First-principles data

zirconium oxide (P42/nmc), tetragonal structure, in shear on (011) along [100], other stresses relaxed; r2SCAN; frequency of the softest non-translational phonon mode in a small supercell under 3.5% shear strain (negative values denote imaginary modes): 2.61 THz
tungsten (Im-3m), under (110)[1-10] shear, all other stress components relaxed; r2SCAN; frequency of the softest non-translational phonon mode in a small supercell under 14% shear strain (negative values denote imaginary modes): 2.75 THz
molybdenum (Im-3m), tensile axis ∥ [221], all other σij = 0; r2SCAN; frequency of the softest non-translational phonon mode in a small supercell under 15% tensile strain (negative values denote imaginary modes): 3.04 THz; frequency of the softest non-translational phonon mode in a small supercell under 20% tensile strain (negative values denote imaginary modes): 1.31 THz
TaAl3 (I4/mmm), D022 structure, in tension along [110], other stresses relaxed; r2SCAN; frequency of the softest non-translational phonon mode in a small supercell under 15% tensile strain (negative values denote imaginary modes): 1.75 THz
tantalum mononitride (P-6m2), WC structure, sheared on the (10-11) plane in the [-12-10] direction, all other stresses zero; r2SCAN; frequency of the softest non-translational phonon mode in a small supercell under 17.5% shear strain (negative values denote imaginary modes): 2.67 THz
aluminium oxide (R-3c), corundum-type, under pure shear stress along [-1100] on (0001); r2SCAN (remark: past the first instability in r2SCAN); frequency of the softest non-translational phonon mode in a small supercell under 21% shear strain (negative values denote imaginary modes): -2.72 THz
LiTaO3 (R3c), LiNbO3-type structure, in compression along [0001], other stresses relaxed; r2SCAN; lowest normal-mode frequency of a small supercell at 12% compression strain (center-of-mass translations omitted, negative for an unstable mode): 3.01 THz
RuAl (Pm-3m), under a constant hydrostatic pressure of 8 GPa, in tension along [111], other stresses relaxed, stress and strain counted from the hydrostatic state; r2SCAN (remark: run without spin, though a magnetic state lies lower at the highest stress; past the first instability in r2SCAN); frequency of the softest non-translational phonon mode in a small supercell under 15% tensile strain (negative values denote imaginary modes): -1.68 THz
titanium mononitride (Fm-3m), relaxed (110)[1-10] shear, constant hydrostatic P = 4 GPa, stress and strain measured from the pressurized state; r2SCAN; frequency of the softest non-translational phonon mode in a small supercell under 10.5% shear strain (negative values denote imaginary modes): 2.32 THz
tungsten disilicide (I4/mmm), C11b crystal, compressed along [100], cell otherwise free to relax; r2SCAN; lowest normal-mode frequency of a small supercell at 8% compression strain (center-of-mass translations omitted, negative for an unstable mode): 3.20 THz; lowest normal-mode frequency of a small supercell at 10% compression strain (center-of-mass translations omitted, negative for an unstable mode): 0.79 THz
Ru (Fm-3m), in tension along [111], other stresses relaxed; r2SCAN; frequency of the softest non-translational phonon mode in a small supercell under 2.5% tensile strain (negative values denote imaginary modes): 1.56 THz
iridium (Fm-3m), under (001)[110] shear, all other stress components relaxed; r2SCAN; frequency of the softest non-translational phonon mode in a small supercell under 7% shear strain (negative values denote imaginary modes): 2.09 THz